First-principles data

rev-vdW-DF2 predicts that a 2-atom Sn cluster adsorbed on Si(111) whose top Si atoms each carry one CH3 (lowest-energy structure found, unreacted with the surface) (remark: the same calculation in r2SCAN+rVV10 missed its lab check; the program warned about an electronic state) has a binding energy per atom against free atoms (positive if bound) of 1.47 eV.

r2SCAN+rVV10 in VASP predicts that a 4-atom Mg cluster on monolayer MoTe2 (lowest form found, unreacted with the surface) (remark: this method missed its lab check) has a binding energy per atom against free atoms (positive if bound) of 0.75 eV.